First-principles data

At the r2SCAN+rVV10 level, one N2 molecule in amorphous As2Se3 network (at one cell's lowest site, centred 2.84 Å from the nearest atom of the undisturbed glass, closest contact N to Se 3.15 Å, at rest) (remark: a learned potential made the glass) shows a harmonic wavenumber of the guest with the glass held still (highest mode) of 2470 cm-1, a harmonic wavenumber of the guest with the glass held still (2nd highest mode) of 150 cm-1, a harmonic wavenumber of the guest with the glass held still (3rd highest mode) of 140 cm-1, a harmonic wavenumber of the guest with the glass held still (4th highest mode) of 100 cm-1, a harmonic wavenumber of the guest with the glass held still (5th highest mode) of 90 cm-1 and a harmonic wavenumber of the guest with the glass held still (6th highest mode) of 70 cm-1.